Computed values

Co-Pt compound Co5Pt (Cm, #8)
functional: r2SCAN
n(Co 3d) per atom summed over filled states: 7.7
band center ε_3d − EF of occupied Co states: -2.74 eV
n(Pt 5d) per atom summed over filled states: 9.0
band center ε_5d − EF of occupied Pt states: -4.36 eV

C10H14N2O4Se (P21, #4)
functional: r2SCAN+rVV10
n(N 2p) per atom summed over filled states: 3.1
centroid of the occupied N 2p PDOS (E_VBM = 0): -5.66 eV
n(Se 4p) per atom summed over filled states: 4.0
centroid of the occupied Se 4p PDOS (E_VBM = 0): -1.64 eV

Fr5NbS4Cl2 (Amm2, #38)
functional: r2SCAN+rVV10
n(Nb 4d) per atom summed over filled states: 3.8
n(S 3p) per atom summed over filled states: 4.9
centroid of the occupied S 3p PDOS (E_VBM = 0): -1.13 eV
n(Cl 3p) per atom summed over filled states: 5.8
centroid of the occupied Cl 3p PDOS (E_VBM = 0): -1.77 eV

potassium thallium neptunium sulfide K3TlNp2S6 (C2/m, #12)
functional: r2SCAN+rVV10
n(Np 5f) per atom summed over filled states: 3.9
centroid of the occupied Np 5f PDOS (E_VBM = 0): -1.16 eV
n(S 3p) per atom summed over filled states: 4.7
centroid of the occupied S 3p PDOS (E_VBM = 0): -2.27 eV

Ba-Rh-Au compound Ba3Rh2Au2 (C2/m, #12)
functional: r2SCAN
n(Ba 5p) per atom summed over filled states: 6.0
band center ε_5p − EF of occupied Ba states: -13.83 eV
n(Rh 4d) per atom summed over filled states: 8.6
band center ε_4d − EF of occupied Rh states: -2.15 eV
n(Au 5d) per atom summed over filled states: 9.8
band center ε_5d − EF of occupied Au states: -4.43 eV

MnFe (Pmmn)
functional: r2SCAN
n(Mn 3d) per atom summed over filled states: 5.7
band center ε_3d − EF of occupied Mn states: -3.23 eV
n(Fe 3d) per atom summed over filled states: 6.7
band center ε_3d − EF of occupied Fe states: -2.80 eV

EuMnOSe (Cmc21, #36)
functional: r2SCAN
n(Eu 5d) per atom summed over filled states: 1.1
centroid of the occupied Eu 5d PDOS (E_VBM = 0): -4.61 eV
n(Eu 4f) per atom summed over filled states: 6.9
centroid of the occupied Eu 4f PDOS (E_VBM = 0): -0.15 eV
n(Mn 3d) per atom summed over filled states: 5.3
centroid of the occupied Mn 3d PDOS (E_VBM = 0): -3.86 eV

MgW4Ir5 (P4/mmm)
functional: r2SCAN
n(W 5d) per atom summed over filled states: 4.9
band center ε_5d − EF of occupied W states: -3.29 eV
n(Ir 5d) per atom summed over filled states: 7.9
band center ε_5d − EF of occupied Ir states: -3.46 eV

indium tungsten oxide In2WO6 (P212121, #19)
functional: r2SCAN
n(In 5s) per atom summed over filled states: 0.5
centroid of the occupied In 5s PDOS (E_VBM = 0): -4.81 eV
n(In 5p) per atom summed over filled states: 0.6
centroid of the occupied In 5p PDOS (E_VBM = 0): -3.27 eV
n(W 5d) per atom summed over filled states: 3.0
centroid of the occupied W 5d PDOS (E_VBM = 0): -4.07 eV

Rh3PtSn4 (Pm)
functional: r2SCAN
n(Sn 5p) per atom summed over filled states: 2.4
band center ε_5p − EF of occupied Sn states: -3.45 eV

lead bismuth vanadium oxide PbBiVO5 (C2/m, #12)
functional: r2SCAN
n(Pb 6s) per atom summed over filled states: 1.9
centroid of the occupied Pb 6s PDOS (E_VBM = 0): -5.26 eV
n(Pb 6p) per atom summed over filled states: 0.8
centroid of the occupied Pb 6p PDOS (E_VBM = 0): -3.18 eV
n(Bi 6s) per atom summed over filled states: 1.7
centroid of the occupied Bi 6s PDOS (E_VBM = 0): -8.30 eV

Zr-Nb-Pd compound ZrNbPd (P4/nmm, #129)
functional: r2SCAN
n(Zr 4d) per atom summed over filled states: 2.9
band center ε_4d − EF of occupied Zr states: -2.05 eV
n(Nb 4d) per atom summed over filled states: 4.3
band center ε_4d − EF of occupied Nb states: -1.60 eV
n(Pd 4d) per atom summed over filled states: 9.2
band center ε_4d − EF of occupied Pd states: -3.37 eV

gold bismuth antimonide Au4BiSb3 (Pm-3m, #221)
functional: r2SCAN
n(Sb 5s) per atom summed over filled states: 1.9
band center ε_5s − EF of occupied Sb states: -9.29 eV
n(Sb 5p) per atom summed over filled states: 3.4
band center ε_5p − EF of occupied Sb states: -3.38 eV

cesium lithium osmium chloride CsLiOsCl6 (P312, #149)
functional: r2SCAN+rVV10
n(Cs 5p) per atom summed over filled states: 6.0
centroid of the occupied Cs 5p PDOS (E_VBM = 0): -7.91 eV
n(Os 5d) per atom summed over filled states: 6.0
centroid of the occupied Os 5d PDOS (E_VBM = 0): -3.56 eV
n(Cl 3p) per atom summed over filled states: 5.5
centroid of the occupied Cl 3p PDOS (E_VBM = 0): -3.32 eV

BaCdP4O12 (P21/c, #14)
functional: r2SCAN
n(O 2p) per atom summed over filled states: 5.1
centroid of the occupied O 2p PDOS (E_VBM = 0): -2.65 eV

Rb2MnBrCl5 (I4mm)
functional: r2SCAN+U+rVV10
n(Cl 3p) per atom summed over filled states: 5.5
centroid of the occupied Cl 3p PDOS (E_VBM = 0): -1.82 eV

Sr5B4TeO14 (P4/mnc, #128)
functional: r2SCAN
n(B 2p) per atom summed over filled states: 1.0
centroid of the occupied B 2p PDOS (E_VBM = 0): -4.19 eV
n(Te 5s) per atom summed over filled states: 0.7
centroid of the occupied Te 5s PDOS (E_VBM = 0): -10.00 eV
n(Te 5p) per atom summed over filled states: 1.3
centroid of the occupied Te 5p PDOS (E_VBM = 0): -6.06 eV

Na3Pm3HfS8 (R-3m)
functional: r2SCAN+rVV10
n(Pm 5d) per atom summed over filled states: 1.8
n(Hf 5d) per atom summed over filled states: 2.5
n(S 3p) per atom summed over filled states: 4.8
centroid of the occupied S 3p PDOS (E_VBM = 0): -1.56 eV

ICl5 (Pm, #6)
functional: r2SCAN+rVV10
n(I 5p) per atom summed over filled states: 4.0
n(Cl 3p) per atom summed over filled states: 5.2
band center ε_3p − EF of occupied Cl states: -2.46 eV

LuRhIn (Pnma)
functional: r2SCAN
n(In 5s) per atom summed over filled states: 1.1
band center ε_5s − EF of occupied In states: -6.29 eV
n(In 5p) per atom summed over filled states: 2.2
band center ε_5p − EF of occupied In states: -3.02 eV

thallium magnesium cobalt fluoride Tl2MgCoF6 (Fm-3m, #225)
functional: r2SCAN+U
n(Tl 6s) per atom summed over filled states: 1.9
centroid of the occupied Tl 6s PDOS (E_VBM = 0): -2.02 eV
n(Tl 6p) per atom summed over filled states: 0.5
centroid of the occupied Tl 6p PDOS (E_VBM = 0): -3.73 eV
n(Co 3d) per atom summed over filled states: 7.1
centroid of the occupied Co 3d PDOS (E_VBM = 0): -2.24 eV

La4GeAsI2 (P2/m, #10)
functional: r2SCAN+rVV10
n(La 5d) per atom summed over filled states: 2.2
band center ε_5d − EF of occupied La states: -2.45 eV
n(La 4f) per atom summed over filled states: 0.1
band center ε_4f − EF of occupied La states: -2.04 eV
n(Ge 4s) per atom summed over filled states: 1.3
band center ε_4s − EF of occupied Ge states: -7.87 eV

CdZnSi2As4 (I-4)
functional: r2SCAN
n(Cd 4d) per atom summed over filled states: 10
centroid of the occupied Cd 4d PDOS (E_VBM = 0): -8.43 eV
n(Zn 3d) per atom summed over filled states: 10
centroid of the occupied Zn 3d PDOS (E_VBM = 0): -6.92 eV
n(Si 3p) per atom summed over filled states: 2.4
n(As 4s) per atom summed over filled states: 1.6

antiperovskite Mn3SnN (Pm-3m)
functional: r2SCAN
n(Mn 3d) per atom summed over filled states: 5.6
band center ε_3d − EF of occupied Mn states: -2.93 eV
n(Sn 5s) per atom summed over filled states: 1.6
band center ε_5s − EF of occupied Sn states: -8.45 eV
n(Sn 5p) per atom summed over filled states: 3.3
band center ε_5p − EF of occupied Sn states: -3.65 eV